According to HSE06 hybrid DFT, orthorhombic Ca₂Sr₂SiGe (Imma) (biaxial ε∥ = +3%, (001) plane) has a calculated smallest direct gap of 1.165 eV, an energy relative to the unstrained cell of 7.681 meV/atom and a mean in-plane stress, positive in tension of 1.245 GPa. According to r2SCAN meta-GGA, monoclinic ZnHgMg₂Te₄ (Cm) has a calculated smallest direct gap of 1.346 eV. At the HSE06 hybrid DFT level, triclinic Ba₁₀N₄SeS₃ (P1) shows a calculated smallest direct gap of 1.551 eV, a shear modulus (Hill average) of 14.17 GPa, a Young's modulus (Hill average) of 36.97 GPa, a Poisson's ratio (Hill average) of 0.305, a longitudinal speed of sound in a polycrystal of 3.249 km/s and a transverse speed of sound in a polycrystal of 1.722 km/s. According to HISS+SOC, rhombohedral Sc₂SeTe₂ (R3̄m) has a calculated smallest direct gap of 1.825 eV.